First-principles data

O6 Te1 Zn3 in No. 146 by r2SCAN+rVV10 → electron effective mass for density of states calculations 0.26 m_e, minimum directional electron effective mass 0.27 m_e, electron effective mass in the heaviest direction 0.27 m_e, energy of the next band above the CBM at the same k-point, relative to the CBM 4.42 eV, density of states effective mass of holes mdh 6.24 m_e, smallest principal effective mass of holes 2.75 m_e
ZnIn2Se3S in Amm2 by DFT-r2SCAN → electron effective mass for density of states calculations 0.16 m_e, minimum directional electron effective mass 0.15 m_e, electron effective mass in the heaviest direction 0.18 m_e, energy of the next band above the CBM at the same k-point, relative to the CBM 0.84 eV, hole density-of-states effective mass (r2SCAN) 1.29 m_e, smallest principal effective mass of holes 0.34 m_e
Ag1 O2 Sc1 in No. 194 by DFT-r2SCAN → electron effective mass for density of states calculations 0.79 m_e, minimum directional electron effective mass 0.30 m_e, electron effective mass in the heaviest direction 1.33 m_e, energy of the next band above the CBM at the same k-point, relative to the CBM 1.46 eV, density of states effective mass of holes mdh 7.04 m_e, smallest principal effective mass of holes 1.67 m_e
smirnite (Bi₂O₂(TeO₃)) by r2SCAN+rVV10 → electron effective mass for density of states calculations 0.92 m_e, minimum directional electron effective mass 0.53 m_e, electron effective mass in the heaviest direction 2.61 m_e, energy of the next band above the CBM at the same k-point, relative to the CBM 1.07 eV, density of states effective mass of holes mdh 1.83 m_e, smallest principal effective mass of holes 1.23 m_e
ilmenite-type MnSnO3 in R-3 by r2SCAN+U → electron effective mass for density of states calculations 0.29 m_e, minimum energy separation to the next conduction band for states near the CBM 3.29 eV, minimum directional electron effective mass 0.29 m_e, electron effective mass in the heaviest direction 0.32 m_e, energy of the next band above the CBM at the same k-point, relative to the CBM 3.39 eV, density of states effective mass of holes mdh 6.06 m_e
P-Cu₂WS₄ by r2SCAN+rVV10 → electron effective mass for density of states calculations 1.74 m_e, minimum directional electron effective mass 0.78 m_e, electron effective mass in the heaviest direction 1.33 m_e, energy of the next band above the CBM at the same k-point, relative to the CBM 0.72 eV, density of states effective mass of holes mdh 2.17 m_e, smallest principal effective mass of holes 1.15 m_e
Cr3 S2 Sc1 Se4 in No. 2 by DFT-r2SCAN → electron effective mass for density of states calculations 0.30 m_e, minimum directional electron effective mass 0.23 m_e, electron effective mass in the heaviest direction 2.35 m_e, energy of the next band above the CBM at the same k-point, relative to the CBM 0.24 eV, density of states effective mass of holes mdh 0.71 m_e, smallest principal effective mass of holes 0.32 m_e
Bi2 Ca1 Mn2 in No. 164 by DFT-r2SCAN → electron effective mass for density of states calculations 2.99 m_e, minimum directional electron effective mass 0.77 m_e, electron effective mass in the heaviest direction 2.04 m_e, energy of the next band above the CBM at the same k-point, relative to the CBM 0.72 eV, density of states effective mass of holes mdh 0.75 m_e, smallest principal effective mass of holes 0.30 m_e